First-principles data

With MACE-MPA-0 (machine-learned potential), we obtain for Nb2CGa MAX phase (remark: without LO-TO splitting) a highest optical phonon frequency at Γ of 509 1/cm.
With r2SCAN, we obtain for double perovskite Ba2NiMoO6 [Fm-3m] (remark: not the ground state; without LO-TO splitting) a highest optical phonon frequency at Γ of 764 1/cm.
With SevenNet-l3i5 (machine-learned potential), we obtain for ordered PtGe0.25Si0.75 [Pmn21] (remark: without LO-TO splitting) a highest optical phonon frequency at Γ of 375 1/cm.
Calculations on ordered Sc0.25In0.25Ga0.5N [Pm] (+1.5% strain applied along the [100] axis) with PBE (remark: without LO-TO splitting) yield a highest optical phonon frequency at Γ of 626 1/cm.